Computed values

Crystal; Symmetry; System; measured; Functional; Result
AgSe; No. 61; temperature: 300, bands: hse06, carriers: holes, doping: 19; -; AMSET without the carriers' screening of phonons (r2SCAN's bands fitted to HSE06's, with spin-orbit coupling); "mobility of holes at 300 K by AMSET 19 cm²/(V s); mobility of holes at 300 K by AMSET along the second-best axis 19 cm²/(V s); share of polar phonons in the pure crystal's scattering of holes at 300 K 93 %; rate at which polar phonons scatter holes in the pure crystal at 300 K 108.1 per ps; mobility with 10¹⁹ holes per cm³ at 300 K by AMSET 17 cm²/(V s); conductivity with 10¹⁹ holes per cm³ at 300 K by AMSET 27 S/cm"
Cs2PtIr2Te6; P-31m; temperature: 300, bands: hse06, carriers: holes, doping: 19; -; AMSET without the carriers' screening of phonons (r2SCAN's bands fitted to HSE06's, with spin-orbit coupling); "mobility of holes at 300 K by AMSET 27 cm²/(V s); mobility of holes at 300 K by AMSET along the second-best axis 40 cm²/(V s); share of polar phonons in the pure crystal's scattering of holes at 300 K 85 %; rate at which polar phonons scatter holes in the pure crystal at 300 K 64.7 per ps; mobility with 10¹⁹ holes per cm³ at 300 K by AMSET 20 cm²/(V s); conductivity with 10¹⁹ holes per cm³ at 300 K by AMSET 32 S/cm"
half-Heusler LaPdBi; -; temperature: 300, bands: hse06, carriers: holes, doping: 19; -; AMSET without the carriers' screening of phonons (r2SCAN's bands fitted to HSE06's, with spin-orbit coupling); "mobility of holes at 300 K by AMSET 971 cm²/(V s); mobility of holes at 300 K by AMSET along the second-best axis 971 cm²/(V s); share of polar phonons in the pure crystal's scattering of holes at 300 K 95 %; rate at which polar phonons scatter holes in the pure crystal at 300 K 7.2 per ps; mobility with 10¹⁹ holes per cm³ at 300 K by AMSET 505 cm²/(V s); conductivity with 10¹⁹ holes per cm³ at 300 K by AMSET 810 S/cm"
Cu4GeO4; I-4m2; temperature: 300, bands: hse06, carriers: holes, doping: 19; -; AMSET without the carriers' screening of phonons (r2SCAN's bands fitted to HSE06's, with spin-orbit coupling); "mobility of holes at 300 K by AMSET 14 cm²/(V s); mobility of holes at 300 K by AMSET along the second-best axis 18 cm²/(V s); share of polar phonons in the pure crystal's scattering of holes at 300 K 93 %; rate at which polar phonons scatter holes in the pure crystal at 300 K 69.3 per ps; mobility with 10¹⁹ holes per cm³ at 300 K by AMSET 7 cm²/(V s); conductivity with 10¹⁹ holes per cm³ at 300 K by AMSET 11 S/cm"
KTl3Cu4O4; C2; temperature: 300, bands: hse06, carriers: holes, doping: 19; -; AMSET without the carriers' screening of phonons (r2SCAN's bands fitted to HSE06's, with spin-orbit coupling); "mobility of holes at 300 K by AMSET 3 cm²/(V s); mobility of holes at 300 K by AMSET along the second-best axis 1 cm²/(V s); share of polar phonons in the pure crystal's scattering of holes at 300 K 96 %; rate at which polar phonons scatter holes in the pure crystal at 300 K 297.5 per ps; mobility with 10¹⁹ holes per cm³ at 300 K by AMSET 2 cm²/(V s); conductivity with 10¹⁹ holes per cm³ at 300 K by AMSET 3 S/cm"
Ba3Th3Cu6Sb8; No. 146; temperature: 300, bands: hse06, carriers: holes, doping: 19; -; AMSET without the carriers' screening of phonons (r2SCAN's bands fitted to HSE06's, with spin-orbit coupling); "mobility of holes at 300 K by AMSET 93 cm²/(V s); mobility of holes at 300 K by AMSET along the second-best axis 86 cm²/(V s); share of polar phonons in the pure crystal's scattering of holes at 300 K 96 %; rate at which polar phonons scatter holes in the pure crystal at 300 K 22.1 per ps; mobility with 10¹⁹ holes per cm³ at 300 K by AMSET 70 cm²/(V s); conductivity with 10¹⁹ holes per cm³ at 300 K by AMSET 112 S/cm"
half-Heusler ScNiBi; F-43m; temperature: 300, bands: hse06, carriers: holes, doping: 19; -; AMSET without the carriers' screening of phonons (r2SCAN's bands fitted to HSE06's, with spin-orbit coupling); "mobility of holes at 300 K by AMSET 429 cm²/(V s); mobility of holes at 300 K by AMSET along the second-best axis 429 cm²/(V s); share of polar phonons in the pure crystal's scattering of holes at 300 K 93 %; rate at which polar phonons scatter holes in the pure crystal at 300 K 9.0 per ps; mobility with 10¹⁹ holes per cm³ at 300 K by AMSET 243 cm²/(V s); conductivity with 10¹⁹ holes per cm³ at 300 K by AMSET 395 S/cm"
SrGe2As2; No. 105; temperature: 300, bands: hse06, carriers: holes, doping: 19; -; AMSET without the carriers' screening of phonons (r2SCAN's bands fitted to HSE06's, with spin-orbit coupling); "mobility of holes at 300 K by AMSET 128 cm²/(V s); mobility of holes at 300 K by AMSET along the second-best axis 131 cm²/(V s); share of polar phonons in the pure crystal's scattering of holes at 300 K 100 %; rate at which polar phonons scatter holes in the pure crystal at 300 K 49.2 per ps; mobility with 10¹⁹ holes per cm³ at 300 K by AMSET 102 cm²/(V s); conductivity with 10¹⁹ holes per cm³ at 300 K by AMSET 163 S/cm"
Ca4SbBr5; No. 65; temperature: 300, bands: hse06, carriers: holes, doping: 19; -; AMSET (r2SCAN's bands fitted to HSE06's, with spin-orbit coupling); "mobility of holes at 300 K by AMSET 12 cm²/(V s); mobility of holes at 300 K by AMSET along the second-best axis 14 cm²/(V s); share of polar phonons in the pure crystal's scattering of holes at 300 K 99 %; rate at which polar phonons scatter holes in the pure crystal at 300 K 235.7 per ps; mobility with 10¹⁹ holes per cm³ at 300 K by AMSET 22 cm²/(V s); conductivity with 10¹⁹ holes per cm³ at 300 K by AMSET 36 S/cm"
KAg3Sn4Ge3Si3As12; No. 146; temperature: 300, bands: hse06, carriers: holes, doping: 19; -; AMSET without the carriers' screening of phonons (r2SCAN's bands fitted to HSE06's, with spin-orbit coupling); "mobility of holes at 300 K by AMSET 70 cm²/(V s); mobility of holes at 300 K by AMSET along the second-best axis 40 cm²/(V s); share of polar phonons in the pure crystal's scattering of holes at 300 K 87 %; rate at which polar phonons scatter holes in the pure crystal at 300 K 31.1 per ps; mobility with 10¹⁹ holes per cm³ at 300 K by AMSET 50 cm²/(V s); conductivity with 10¹⁹ holes per cm³ at 300 K by AMSET 80 S/cm"
FeInGa2; No. 14; temperature: 300, bands: hse06, carriers: holes, doping: 19; -; AMSET without the carriers' screening of phonons (r2SCAN's bands fitted to HSE06's, with spin-orbit coupling); "mobility of holes at 300 K by AMSET 114 cm²/(V s); mobility of holes at 300 K by AMSET along the second-best axis 97 cm²/(V s); share of polar phonons in the pure crystal's scattering of holes at 300 K 98 %; rate at which polar phonons scatter holes in the pure crystal at 300 K 19.1 per ps; mobility with 10¹⁹ holes per cm³ at 300 K by AMSET 83 cm²/(V s); conductivity with 10¹⁹ holes per cm³ at 300 K by AMSET 133 S/cm"
BaLaThCu3Sb4; P1; -; -; AMSET without the carriers' screening of phonons (r2SCAN's bands fitted to HSE06's, with spin-orbit coupling); "mobility of holes at 300 K by AMSET 160 cm²/(V s); peak power factor with holes at 300 K by AMSET 37.7 μW/(cm K²); Seebeck coefficient with 10¹⁹ holes per cm³ at 300 K by AMSET 319 μV/K; peak figure of merit with holes at 300 K for an assumed lattice 0.64; mobility of holes at 300 K by AMSET along the second-best axis 157 cm²/(V s); rate at which polar phonons scatter holes in the pure crystal at 300 K 17.6 per ps"
LuCoTe; No. 216; temperature: 300, bands: hse06, carriers: holes, doping: 19; -; AMSET without the carriers' screening of phonons (r2SCAN's bands fitted to HSE06's, with spin-orbit coupling); "mobility of holes at 300 K by AMSET 224 cm²/(V s); mobility of holes at 300 K by AMSET along the second-best axis 224 cm²/(V s); share of polar phonons in the pure crystal's scattering of holes at 300 K 94 %; rate at which polar phonons scatter holes in the pure crystal at 300 K 19.7 per ps; mobility with 10¹⁹ holes per cm³ at 300 K by AMSET 138 cm²/(V s); conductivity with 10¹⁹ holes per cm³ at 300 K by AMSET 222 S/cm"
Li4BaSe3; No. 166; temperature: 300, bands: hse06, carriers: holes, doping: 19; -; AMSET (r2SCAN's bands fitted to HSE06's, with spin-orbit coupling); "mobility of holes at 300 K by AMSET 12 cm²/(V s); mobility of holes at 300 K by AMSET along the second-best axis 14 cm²/(V s); share of polar phonons in the pure crystal's scattering of holes at 300 K 97 %; rate at which polar phonons scatter holes in the pure crystal at 300 K 153.8 per ps; mobility with 10¹⁹ holes per cm³ at 300 K by AMSET 18 cm²/(V s); conductivity with 10¹⁹ holes per cm³ at 300 K by AMSET 30 S/cm"
LiAl3SnSb2; Imm2; temperature: 300, carriers: holes, doping: 19; -; AMSET in r2SCAN with spin-orbit coupling; "mobility of holes at 300 K by AMSET 476 cm²/(V s); Seebeck coefficient with 10¹⁹ holes per cm³ at 300 K by AMSET 233 μV/K; peak power factor with holes at 300 K by AMSET 26.4 μW/(cm K²)"
MgCdSb4; No. 22; temperature: 300, bands: hse06, carriers: holes, doping: 19; -; AMSET without the carriers' screening of phonons (r2SCAN's bands fitted to HSE06's, with spin-orbit coupling); "mobility of holes at 300 K by AMSET 162 cm²/(V s); mobility of holes at 300 K by AMSET along the second-best axis 174 cm²/(V s); share of polar phonons in the pure crystal's scattering of holes at 300 K 91 %; rate at which polar phonons scatter holes in the pure crystal at 300 K 26.2 per ps; mobility with 10¹⁹ holes per cm³ at 300 K by AMSET 121 cm²/(V s); conductivity with 10¹⁹ holes per cm³ at 300 K by AMSET 193 S/cm"
cinnabar mercuric telluride; -; temperature: 300, bands: hse06, carriers: holes, doping: 19; HgTe (F-43m): hole mobility = 350 cm²/(V s) (298 K, intrinsic); AMSET without the carriers' screening of phonons (r2SCAN's bands fitted to HSE06's, with spin-orbit coupling); "mobility of holes at 300 K by AMSET 13 cm²/(V s); mobility of holes at 300 K by AMSET along the second-best axis 14 cm²/(V s); share of polar phonons in the pure crystal's scattering of holes at 300 K 94 %; rate at which polar phonons scatter holes in the pure crystal at 300 K 118.9 per ps; mobility with 10¹⁹ holes per cm³ at 300 K by AMSET 13 cm²/(V s); conductivity with 10¹⁹ holes per cm³ at 300 K by AMSET 20 S/cm"
2H-LiTaSe2; -; temperature: 300, bands: hse06, carriers: holes, doping: 19; -; AMSET without the carriers' screening of phonons (r2SCAN's bands fitted to HSE06's, with spin-orbit coupling); "mobility of holes at 300 K by AMSET 233 cm²/(V s); mobility of holes at 300 K by AMSET along the second-best axis 232 cm²/(V s); share of polar phonons in the pure crystal's scattering of holes at 300 K 94 %; rate at which polar phonons scatter holes in the pure crystal at 300 K 12.3 per ps; mobility with 10¹⁹ holes per cm³ at 300 K by AMSET 97 cm²/(V s); conductivity with 10¹⁹ holes per cm³ at 300 K by AMSET 155 S/cm"